Simulation summary

1. amorphous Ti88Nb12 oxide: r2SCAN+rVV10 (remark: a learned potential made the glass) ⟨Z*⟩ of Nb 6.67 e, ⟨Z*⟩ of O -2.68 e, ⟨Z*⟩ of Ti 5.35 e
2. In24Ga16O60 glass: r2SCAN+rVV10 (remark: a learned potential made the glass) material density 6.334 g/cc, E 115.784 GPa, average cation coordination number 5.258, average bond length 2.065 Å, per-atom formation energy -1.872 eV per atom